harmonic transition-state theory on RPBE//rev-vdW-DF2 run on the reaction Si(CH3)2* → SiCH3* + CH3* on Ru(0001) finished: log10 of the forward rate constant in s⁻¹ (200 °C) = 10.2, log10 of the forward rate constant in s⁻¹ (300 °C) = 10.7, log10 of the forward rate constant in s⁻¹ (400 °C) = 11.0, log10 of the backward rate constant in s⁻¹ (300 °C, per site at unit coverages) = 6.5
harmonic transition-state theory on RPBE//rev-vdW-DF2 run on the reaction Ta((CH3)3CNH)(NH3)* → Ta((CH3)3CN)(NH3)* + H* on N-terminated ε-TaN(10-11) (remark: the barrier may be too low, as DFT didn't follow the whole path) finished: log10 of the forward rate constant in s⁻¹ (200 °C) = 10.8, log10 of the forward rate constant in s⁻¹ (300 °C) = 11.3, log10 of the forward rate constant in s⁻¹ (400 °C) = 11.6, log10 of the backward rate constant in s⁻¹ (300 °C, per site at unit coverages) = 3.7